According to r²SCAN on HSE06 geometries, Mg on Al's site next to Zr on Al's site in wurtzite AlN (P63mc) (charge +1, spin 1/2, about Cs symmetry, nucleus: N with 3 Al at 1.91 Å and 1 Mg at 2.18 Å, with the most spin) (remark: in a test radical the isotropic part was over 25% off the all-electron value) has an isotropic ¹⁴N hyperfine coupling a of 30.7 MHz and an axial ¹⁴N hyperfine coupling b (A∥ = a + 2b) of 26.3 MHz.
At the HSE06 level, nickel at the boron position in BN (F4̄3m) (charge +1, spin 1, about Cs symmetry, nucleus: N with 3 B at 1.53 to 1.57 Å and 1 Ni at 1.77 Å, 1.77 Å from the atom with the most spin, mean of 2 alike) shows an isotropic ¹⁴N hyperfine coupling a of 8.03 MHz, an axial ¹⁴N hyperfine coupling b (A∥ = a + 2b) of 5.96 MHz, a quadrupole coupling eQVzz/h of ¹⁴N of 0.85 MHz, a field-gradient asymmetry η of 0.04, a net spin on the atom (in its Voronoi cell) of 0.204 electrons and a net s spin on the atom (in its PAW sphere) of 0.008 electrons.